Simulation summary

r2SCAN+rVV10 predicts that MoTa2Ti2ZrO14 (P21/m) has a volume of 12.8 Å3/atom. DD-r2SCANH with spin-orbit coupling gives Ga2Cu2Te3S (C2) a smallest vertical gap relative to the band gap E_g, both from DD-r2SCANH of 0.00 eV. DFT (r2SCAN) predicts that GaCo4La (Cmmm) has a net magnetization of 0.00 μB per atom. hybrid DFT (HSE06) predicts that Cu2SiSe2S (Cc) has a formation energy from the elements of -0.45 eV/atom. DFT (r2SCAN) predicts that GaRhMo6 (Pm-3) has a calculated density of 10.26 g/cm^3, a formation energy with respect to competing phases of 104 meV atom⁻¹, a cohesive energy per atom of 5.34 eV/atom and a DOS at E_F of 0.90 per eV per atom. r2SCAN+rVV10 gives a (0001)-oriented Sb7Te surface (R-3m) an IP of 4.20 eV. hybrid DFT (HSE06) predicts that Cd15PbGe8Si8P32 (P-4) has a theoretical bandgap of 1.01 eV. DFT (r2SCAN) gives Co8Mn3BaGe3As2 (P4/mmm) a calculated density of 7.96 g/cm^3, a formation energy with respect to competing phases of 15 meV atom⁻¹, a cohesive energy per atom of 4.30 eV/atom and a DOS at E_F of 0.42 per eV per atom. DFT (r2SCAN) predicts that a (105)-oriented Pt3Ni2 surface (I4/mmm) has a r2SCAN-calculated fluorine adsorption energy ΔE_F of -0.28 eV. DFT (r2SCAN) predicts that ZnRhNbMg (F-43m) has a G-modulus of 58 GPa and a tensile modulus of 155 GPa. r2SCAN+rVV10 gives Nb3Sr2Cs2O10 (I4/mmm) a calculated density of 5.70 g/cm^3, a formation energy with respect to competing phases of -21 meV atom⁻¹, a cohesive energy per atom of 6.19 eV/atom and a DOS at E_F of 0.10 per eV per atom. DFT (r2SCAN) gives OsTl2O5 (P21/c) a volume of 17.0 Å3/atom. DFT (r2SCAN) predicts that VBO4 (I41/amd) has a volume of 7.9 Å3/atom. DFT (r2SCAN) gives the point defect H_i in Al2Ga2Ni11Fe (P4/mmm) an interstitial hydrogen binding energy of 0.31 eV, a relaxation volume of one H interstitial of 1.9 Å³, a Δμ_tot of the cell upon incorporation of a single H atom of -0.66 μB and a loss of net moment upon insertion of a single hydrogen atom of 0.66 μB. hybrid DFT (HSE06) gives Pd2La2S5 (P42/m) a theoretical bandgap of 1.81 eV. DFT (r2SCAN) gives D022 tantalum trialuminide (I4/mmm) a net magnetization of 0.00 μB per atom. DFT (r2SCAN) gives La5CoGa2 (Pbam) a surface energy of the most stable facet and termination of 0.67 J/m2 and a work function Φ for the most stable facet and termination of 2.76 eV. hybrid DFT (HSE06) predicts that BeB2O4 (Cc) has a net magnetization of 0.00 μB per atom. DFT (r2SCAN) gives Zn3As2O6 (Pbam) a G-modulus of 19 GPa and a tensile modulus of 52 GPa. DFT (r2SCAN) predicts that a (21-31)-oriented AlB2-type yttrium diboride surface (P6/mmm) has a surface energy γ of 1.98 J/m2. DFT (r2SCAN) gives a (11-20)-oriented Co2SrF6 surface (P-31m) a surface energy γ of 0.63 J/m2. DFT (r2SCAN) predicts that a (110)-oriented perovskite bismuth indate surface (Pna21) has a surface energy γ of 0.85 J/m2. HSE06, as a correction to r2SCAN gives the (100) face of neodymium pyrosilicate (Nd2Si2O7) (P-1) (against: SiC) (remark: about 0.3 eV more on a face of like energy; 4f levels left out) an ionization energy I from DFT-HSE06 of 8.36 eV and an electron affinity (EA) from the HSE06 hybrid functional of 1.80 eV. DFT (r2SCAN) gives Zr2O (P-3m1) a theoretical bandgap of 0.00 eV. DFT (r2SCAN) gives a (100)-oriented Al3PSe3 surface (Cmc21) an IP of 5.82 eV. DFT (r2SCAN) gives a (111)-oriented CuNiSb2 surface (Pnnm) (without spin polarization) a surface energy γ of 0.63 J/m2. DFT (r2SCAN) predicts that Zr2CrMgN4 (I-4m2) has a calculated density of 5.94 g/cm^3, a formation energy with respect to competing phases of 62 meV atom⁻¹, a cohesive energy per atom of 5.93 eV/atom and a DOS at E_F of 0.17 per eV per atom. r2SCAN+rVV10 predicts that K3Mo4Tc2Sb3Se3 (Amm2) has a G-modulus of 19 GPa and a tensile modulus of 46 GPa. r2SCAN+U+rVV10 predicts that a (31-1)-oriented Ni3Ca2O8 surface (C2/m) (without spin polarization) has an IP of 6.16 eV. hybrid DFT (HSE06) predicts that ScBe3N3 (P63/mmc) has a theoretical smallest direct band-gap energy E_g,dir of 3.61 eV. MS2 gives CrPrN3 (C2/c) a formation energy from the elements of -0.78 eV/atom. DFT (r2SCAN) predicts that Sc3Ti2B4C2H2 (R-3m) has a volume of 9.8 Å3/atom.